Calculations on an iridium dopant on an aluminum site in AlN (charge -2, spin 1, about C3v symmetry, nucleus: N with 4 Al at 1.87 to 1.92 Å, 3.44 Å from the atom with the most spin, mean of 6 alike) with r²SCAN on HSE06 geometries yield a ¹⁴N NQCC of -0.16 MHz and a spin density integrated over the atom's Voronoi cell of 0.011 electrons.
Calculations on a magnesium dopant on a boron site paired with antisite nitrogen on the boron sublattice in h-BN [P6_3/mmc] (at the measured lattice, charge +2, spin 1/2, about C1 symmetry, nucleus: N with 3 B at 1.43 to 1.45 Å, 2.4 Å from the atom with the most spin) with r²SCAN on HSE06 geometries yield a ¹⁴N NQCC of 0.27 MHz and a spin density integrated over the atom's Voronoi cell of 0.047 electrons.